TiN(111)/o-Hf0.5Zr0.5O2/TiN(111) capacitor, Ti atom (bonded to 3 N at 2.05 to 2.10 Å, 2 O at 2.27 to 2.32 Å and 1 Zr at 3.53 Å; in the electrode's outer plane that the polarization points towards) in a stack by r²SCAN ΔSCF (remark: atoms' shifts narrowly missed their lab check; one small model of the interface; the stack's own moments are left out) → Ti 2p3/2 binding energy relative to the Fermi level, calibrated to one measured line 454.61 eV, Ti 2p core-level shift (CLS) with respect to the mean line inside the electrode -0.50 eV
two-atom system of uncharged Te and Tl in free space, zero of energy at infinitely separated atoms, lowest electronic state obtained by scalar-relativistic CCSD(T) (remark: not checked against measurements) → pair potential V(r) at r = 0.9 Å 579.3 eV, pair potential V(r) at r = 1 Å 367.6 eV, pair potential V(r) at r = 1.1 Å 234.3 eV
amorphous HfO2 surface bearing 6.7 OH groups per nm², reaction APTES → C9H22NO3Si* + H* (by N-H scission; APTES = (3-aminopropyl)triethoxysilane), surface cell area 1.19 nm² by optB88-vdW//r²SCAN+rVV10 (remark: r2SCAN+rVV10 missed its lab check on barriers; a higher saddle may lie on the way; an unconfirmed saddle; one patch of a glass that a learned potential made) → E_TS − E_IS, with the adsorbed state as initial state (IS) 1.17 eV, transition-state energy relative to the separated reactants -0.99 eV
wurtzite AlN in P63mc, nitrogen vacancy next to the hydrogen interstitial, charge -1, spin 1/2, about C1 symmetry, nucleus: N with 4 Al at 1.87 to 1.92 Å, 4.8 Å from the atom with the most spin by r²SCAN on HSE06 geometries (remark: in a test radical the isotropic part was over 25% off the all-electron value) → isotropic hyperfine parameter A_iso of ¹⁴N 25.0 MHz, b(¹⁴N) in A∥ = a + 2b 2.05 MHz
gaseous SOF3⁺, singlet, cation of: trifluorooxosulfur by ωB97X-D3(BJ) → Hirshfeld charge q(S) 0.81 e, Hirshfeld charge q(O) -0.08 e, Hirshfeld atomic charge of each F 0.09 e
dried a-SiO2 with strained, exposed Si atoms and 1.4 free OH groups per nm², S atom (bonded to H and C, and to Si of the surface) of intact adsorbed BuSH, coverage 0.69 × 10¹⁴ cm⁻² by r²SCAN ΔSCF on r²SCAN+rVV10 geometries (remark: its lab check passed, but had no case like this; one small patch, and a learned potential made the glass; the surface is metastable, as it has a lower form) → binding energy E_b of the sulfur 2p3/2 level with respect to the vacuum level of the surface without adsorbates (calibrated to one measured line) 170.81 eV
gaseous Cd(OEt)2 by PBE0-D3(BJ) → r(Cd-O) between the central atom and the ligand 1.965 angstrom, intrinsic atomic orbital charge on the central Cd 1.36 e, central-atom Cd charge from Bader charge analysis 1.17 e
amorphous mixed oxide of indium, gallium and zinc in the atomic proportions 1:2:1, In atom (bonded to 5 O; to 6 O without the defect; 2.50 Å from the defect) at an O vacancy holding two H (charge +2; as one H on metal and a hydroxyl; the missing O was bonded to 2 In, 1 Ga and 1 Zn; nearest metals Zn at 2.0 Å, Ga at 2.1 Å, In at 2.5 Å, In at 2.9 Å and Ga at 3.2 Å) by r²SCAN (remark: not checked against measurements; a learned potential made the glass; without the cell's charged background, about 0.2 eV higher per unit of positive charge; with the core hole its sign may differ) → In 1s binding energy shift in the initial-state approximation, relative to the In mean in the pristine film 0.53 eV, initial-state In 1s core-level binding energy shift relative to the same atom in the defect-free structure 0.47 eV
ZrB2 in P6/mmm, aluminum interstitial by optB86b-vdW on r²SCAN geometries (remark: not checked against measurements; may not be converged with the cell's size; it pushes an atom of B off its site) → Al defect formation energy (reference: elemental bulk Al) 7.96 eV
the gas-phase reaction Al(N(CH3)2)2(CH3O) → Al(N(CH3)2)(CH3N)(CH3O) + CH3 by ωB97M-V//PBE0-D3(BJ) (remark: not checked against measurements) → 298 K enthalpy of reaction 362.8 kJ mol⁻¹
amorphous In-Ga-Zn oxide (In:Ga:Zn = 5:1:6), O atom (neighbours Zn at 1.96 Å (which has 4 O), Ga at 1.99 Å (3 O), Zn at 2.00 Å (4 O), Zn at 2.09 Å (4 O); 3.05 Å from the defect) at an O vacancy (charge 0; the missing O was bonded to 1 In, 1 Ga and 1 Zn; nearest metals Ga at 1.5 Å, Zn at 1.7 Å, In at 2.4 Å, Zn at 3.2 Å and In at 3.7 Å), 1 eV broadening, energy scale calibrated to ZnO's measured peak by LAK with a full core hole on r²SCAN geometries (remark: not checked against measurements; a learned potential made the glass) → O K-edge XAS cross section at the maximum of the sole peak 1.19 Mb
interstitial Mg in Si-rich a-SiN:H (13 at.% H), in the +1 charge state, mean over the most stable site of each cell by r²SCAN (remark: this method missed its lab check; the glass is a bond-switching model; charge or spin leaves the guest in some cells; the guest binds to a flaw of the glass in some cells) → nearest-neighbour distance from Mg 2.03 angstrom
gaseous InMe2(dmae), name: (2-dimethylaminoethoxo)dimethylindium by PBE0-D3(BJ)//ωB97X-D3(BJ) (remark: not checked against measurements; the ion is at best metastable) → vertical detachment energy of the rearranged anion 1.54 eV
Pd2Si in P-62m, free-standing 0.47 nm diameter [2-1-10] nanowire, wire stoichiometry Pd5Si3, 8 atoms in the 1D unit cell by PBEsol on rescaled r²SCAN geometries (remark: not checked against measurements; partly reconstructed from the ideal cut) → formation energy per atom relative to the bulk compound at 0 K (chemical potential of excess atoms taken from silicon in the diamond structure) 1.417 eV per atom, nominal-area surface energy γ (0 K, excess atoms at the chemical potential of bulk Si in the diamond structure) 1.92 J/m^2
SiCl adlayer on the Si-terminated TiSi(210) surface (b < c < a), supercell area of 0.97 nm² by rev-vdW-DF2 (remark: lies above a mixture of thinner and denser layers in rev-vdW-DF2) → Φ(θ = 3.1 nm⁻²) 4.83 eV, Δq_Bader per adsorbate (mean, negative for electron gain) at 3.1 nm⁻² -0.32 e
oxygen vacancy with 2 incorporated hydrogen atoms near the interface of amorphous Al2O3 on amorphous InGaZnO4, depth in a-Al2O3 = 2.0 Å, relative to interface 2 by HISS (remark: one site in one model; a lower structure may be missing; not checked against measurements) → E_b relative to 2 free H atoms (positive if bound), at fixed charge q = +2 4.83 eV, energy required to remove 2 H as free atoms, with E_F at the CBM of amorphous InGaZnO4 4.83 eV